formula, space group, system, functional, remark, result
Y2Pt2Bi (100) surface, "P4/mbm, No. 127", slab thickness = 7.9 Å, PET-OMAD-S (machine-learned potential), -, surface energy 1.2 J/m2
W2RhCo, "I4/mmm, No. 139", "Ru-for-Co substitution (RuCo), on 1 of 8 sublattice sites", r²SCAN+rVV10, -, density of states within about 0.4 eV of the Fermi level 0.553 states/eV per atom
CuIn4 (001) surface, "P4/nbm, No. 125", slab thickness = 5.8 Å, HSE, doubtful, work function 4.0 eV
Th2N2S, "P-3m1, No. 164", -, HSE, -, calculated smallest direct gap 2.591 eV
Sr2MnFeO6, "P4/mmm, No. 123", "neutral interstitial B atom (B_i), 40 atoms per supercell", HSE, -, density of states within about 0.4 eV of the Fermi level 0.042 states/eV per atom; spin polarisation near the Fermi level 100 %; net spin moment of the cell 31 μB; largest spin moment on one atom 3.893 μB
TaNb5As3P3, "Imm2, No. 44", "neutral vacancy on the P sublattice (VP) (site 1 of 3), 48 atoms per supercell", r²SCAN, -, mean outward shift of the defect site's first shell of neighbours 0.025 Å; largest shift of a host atom 0.069 Å
KNa4I5 (100) surface, "Immm, No. 71", slab thickness = 4.6 Å, HSE, -, calculated band gap 4.5 eV
rock salt CdS, "Fm-3m, No. 225", "Ge-for-Cd substitution (GeCd), on 1 of 27 sublattice sites", GGA-PBEsol, doubtful, substitution energy 0.1 eV
Ti4BiN2S, "P-6m2, No. 187", "Sn-for-Ti substitution (SnTi) (site 1 of 2), on 1 of 16 sublattice sites", HSE, -, substitution energy 6.4 eV
SiGe, R3m, "neutral Si vacancy (site 5 of 8), 48-atom cell", TASK, -, calculated gap between filled and empty levels 0.000 eV
SrCuInSeS2, "Cmc21, No. 36", -, PET-OMat-S (machine-learned potential), -, shear modulus (Hill average) 16.66 GPa; Young's modulus (Hill average) 44.37 GPa; highest zone-centre vibration of the computed cell 253.3 cm⁻¹; energy of mixing from SrCuInS3 and SrCuInSe3 in the Cmcm structure -4.581 meV/atom; Poisson's ratio (Hill average) 0.332; longitudinal speed of sound in a polycrystal 3.597 km/s
Mg3RhCu2, -, "(110) film, about 9 Å thick, with In for the outermost Mg", GGA-PBEsol, -, mean distance to the nearest neighbour 2.663 Å; height between the outermost atoms 7.052 Å; distance from a replaced site to the nearest atom of the rest of the film 2.674 Å
Y2Pd6Sb3 (10-10) surface, "P-62m, No. 189", slab thickness = 13.1 Å, optB86b-vdW, "doubtful: the cells may differ in a second way, such as a distortion that only some of them made, so their differences needn't come from the stated change", work function 4.1 eV
Zr5Te4 (001) surface, "I4/m, No. 87", slab thickness = 3.8 Å, SevenNet-l3i5 (machine-learned potential), -, surface energy 0.9 J/m2
Mg4Pt5Al, "P4/mmm, No. 123", -, HSE, -, density of states within about 0.4 eV of the Fermi level 0.204 states/eV per atom
Mg3IrO6, "R-3, No. 148", "Os-for-Ir substitution (OsIr) (site 2 of 2), on 1 of 4 sublattice sites", PET-OMat-S (machine-learned potential), not the ground state, substitution energy -1.8 eV